First-principles data

SnPtS2Se2 (P2/m) / r2SCAN+D3(BJ) / average spacing between neighboring layers 5.747 Å
hexagonal Be₃Ga (P6̄m2) / DFT-r2SCAN / density of states N(E) averaged over approximately EF ± 0.4 eV 0.202 states/eV per atom
tetragonal Sr₂TiSnO₆ (I4/m), (100) slab, t_film = 5.6 Å / DFT-r2SCAN / ionization potential (IP) 5.64 eV
zinc-blende MgO, (110) slab, t_film = 11.4 Å / HSE06+D3(BJ) / theoretical smallest valence-to-conduction band gap at the same k-point 4.641 eV; vs experiment: bulk MgO (magnesia, Fm-3m): band gap = 7.8 eV
tetragonal Rb₂CaH₄ (I4/mmm), (001) slab, t_film = 14.6 Å / HSE06@PBE / theoretical Eg 4.16 eV
monoclinic FeC₂N₂S₂ (C2/m), freestanding sheet, 2 monolayers / rev-vdW-DF2 / mean distance to the closest neighbouring atom 1.424 Å / thickness t measured between outermost atomic centres 9.335 Å / average spacing between neighboring layers 5.998 Å
rhombohedral Li₂CdMn₃O₈ (R3̄m), Pd dopant on a Li site, 1/4 substitution / DFT-PBE (remark: doubtful) / total spin magnetic moment of the cell 17 Bohr magnetons / maximum site-projected spin moment 2.488 Bohr magnetons
monoclinic PbSnO₂ (P2₁/m), freestanding sheet, 2 monolayers / DFT-PBE / electron affinity (EA) 2.86 eV